r²SCAN run on YAu3 (Fm-3m) finished: wavelength at the reflectance minimum = 410 nm, R_min at the reflectivity dip = 16 %